α-cristobalite SiO2(101) surface with a single-silanol density of 4.9 nm⁻², reaction O-Y(MeCp)2* + O3 → O-Y(MeCp)(MeCpO3)* (oxidant's insertion; following O-H* + Y(MeCp)3 → O-Y(MeCp)2* + MeCpH; the grafted Y is bonded to one O and one OH of the surface), 1.63 nm² simulation cell; r²SCAN+rVV10 (remark: not checked against measurements; one determinant describes ozone poorly); ETS relative to separated reactants -0.61 eV; Ea,rev 0.65 eV
GeSe2 with an amorphous structure, reaction Ge-Se + H2S → Ge-SH + H-Se of one molecule with one Ge-Se bond, at one 2.39 Å bond picked as typical, with the attacked Ge bonded to 4 Se, and the leaving Se to 1 Se and 1 Ge at an angle of 102° to the bond; rev-vdW-DF2 on r²SCAN+rVV10 geometries (remark: barely checked against measurements; a learned potential made the glass; probably about 0.2 eV too low, to judge by coupled cluster on molecules; the highest of 3 saddles; includes a lasting rearrangement of the glass); ETS (vs. free gas + empty glass) 1.16 eV
amorphous As2Se3, reaction As-Se + HF → As-F + H-Se of one molecule with one As-Se bond, at one 2.4 Å bond picked as typical, with the attacked As bonded to 3 Se, and the leaving Se to 2 As at an angle of 100° to the bond; rev-vdW-DF2 on r²SCAN+rVV10 geometries (remark: barely checked against measurements; a learned potential made the glass; probably about 0.2 eV too low, to judge by coupled cluster on molecules; the highest of 2 saddles); ETS (vs. free gas + empty glass) 0.95 eV; E_act with respect to the molecule's most favorable state next to the bond 1.28 eV
amorphous SiC:H with a hydrogen content of 42 at.% (simulation cell Si40C44H60), reaction Si-C + HCl → Si-Cl + H-C of one molecule with one Si-C bond, mean from a sample of 3 typical bonds; r²SCAN on r²SCAN+rVV10 geometries (remark: barely checked against measurements; the glass is a bond-switching model; probably about 0.2 eV too low, to judge by coupled cluster on molecules; many such bonds gave no path; at some sites a higher saddle may lie on the way); ETS (vs. free gas + empty glass) 2.90 eV; E_act with respect to the molecule's most favorable state next to the bond 1.69 eV